At the BEEF-vdW, on RPBE's structures level, the (131) surface of TiV2C3 (C2/m) (slab: large) shows an adsorption energy of H by BEEF-vdW of -0.03 eV.

At the BEEF-vdW, on RPBE's structures level, a (1 1 0)-oriented Sc₅Rh₄Ge₁₀ surface (#127) shows an adsorption energy of H by BEEF-vdW of -0.41 eV, an adsorption energy of CO by BEEF-vdW of -1.37 eV and an adsorption energy of H less that of CO by BEEF-vdW of 0.96 eV.